First-principles data

## WCa3O6 in R-3, Ca_{i}
r²SCAN with HSE06 band edges results
remark: further charges may be stable
unpaired-spin count for q = 0: 2

## 2H-SnS2 in P-3m1, Nb_{Sn}
r²SCAN+rVV10 with HSE06 band edges results
remark: further charges may be stable
unpaired-spin count for q = -1: 2

## ordered In0.5Ga0.5N in Pmc2_1, N_{i}
r²SCAN with HSE06 band edges results
unpaired-spin count for q = +3: 0.00

## brannerite-type CdV2O6 in C2/m, Cd on V's site
r²SCAN with HSE06 band edges results
unpaired-spin count for q = +1: 2

## orthorhombic V2O5 in Pmmn, Si_{V}
r²SCAN+rVV10 with HSE06 band edges results
unpaired-spin count for q = +1: 0.00

## scheelite-type VScO4 in I4_1/a, Fe_{Sc}
r²SCAN with HSE06 band edges results
unpaired-spin count for q = +3: 2

## SnCa2O4 in Pbam, Cl_{O}, 4g site at (0.23, 0.05, 0)
r²SCAN with HSE06 band edges results
unpaired-spin count for q = -1: 0.00

## BaPdP2O8 in C2/m, V_{O}, on the 4i (0.32, 0, 0.88) site
r²SCAN with HSE06 band edges results
remark: further charges may be stable
unpaired-spin count for q = 0: 2

## Ta2Sr4O9 in P6_3/m, W_{Ta}
r²SCAN with HSE06 band edges results
unpaired-spin count for q = -3: 2

## SrAs2O6 in P-31m, V_{As}
r²SCAN with HSE06 band edges results
unpaired-spin count for q = +1: 2

## zinc-blende AlP, Al_{P}
r²SCAN with HSE06 band edges results
unpaired-spin count for q = 0: 2

## Y3ONS2 in C2/m, Mn on Y's site, site 4i at 0.39 0 0.06
r²SCAN with HSE06 band edges results
unpaired-spin count for q = +3: 1

## PaRbS3 in Pm-3m, V_{S}
r²SCAN+rVV10 with HSE06 band edges results
remark: further charges may be stable
unpaired-spin count for q = 0: 2

## double perovskite WMgBa2O6 in Fm-3m, V_{W}
r²SCAN with HSE06 band edges results
unpaired-spin count for q = +2: 2

## VTaO5 in P2_1/c, Co_{Ta}, reduced coordinates (0.06, 0.25, 0.36), position 4e
r²SCAN with HSE06 band edges results
unpaired-spin count for q = +2: 2

## post-titanite CaGe2O5, V_{Ca}
r²SCAN with HSE06 band edges results
unpaired-spin count for q = +4: 2

## Ho3LiGe2O8F2 in C2/c, O_{F}
r²SCAN with HSE06 band edges results
unpaired-spin count for q = +1: 0.00
unpaired-spin count for q = 0: 1
unpaired-spin count for q = -1: 0.00

## Sn2Al2Ca2O9 in Pbcn, V_{Sn}
r²SCAN with HSE06 band edges results
unpaired-spin count for q = +4: 2

## Y3ScO6 in Cmc21, interstitial Y
r²SCAN with HSE06 band edges results
remark: further charges may be stable
unpaired-spin count for q = +3: 0.00
unpaired-spin count for q = +2: 1
unpaired-spin count for q = +1: 2

## MoMgSr2O6 in I4/m, Li_{Sr}
r²SCAN with HSE06 band edges results
unpaired-spin count for q = 0: 1